Computed values

Calculations on ZnEt2 adsorbed on Ru(0001), with a quarter layer of O in hcp hollows (2×2) (coverage 0.57 per nm², reacted: split into ZnC2H5 (on Ru) and C2H5 (on Ru), 1 Zn-C bond opened) with vdW-DF2 (remark: not checked against measurements; other products may be lower) yield a reactive adsorption energy E_ads vs. gas-phase adsorbate (more negative = stronger binding) of -1.05 eV.

With rev-vdW-DF2//r²SCAN+rVV10, we obtain for the etch step (*N)2(*NH)SiF + HF(g) + H2O(g) → (*N)(*NH)SiF2 + *NH + H2O(g) (HF breaking the Si-N back bond (to *N), with H2O as the proton's relay) on Si3N4 (amorphous, surface NH2: 4.3 nm⁻², surface NH: 4.3 nm⁻²) (at the Si atom initially bonded to one F (1.61 Å) and three N (1.70, 1.78, 1.82 Å), 1.78 Å bond cleaved, 1.16 nm² surface cell) (remark: not checked against measurements; its edge-sharing tetrahedra may be unusually reactive; one patch of a glass that a learned potential made; one site of one small amorphous model; the surface is metastable, as it has a lower form) a reaction energy from separated reactants to separated products of -0.99 eV and an energy of the adsorbed products relative to the separated reactants of -1.52 eV.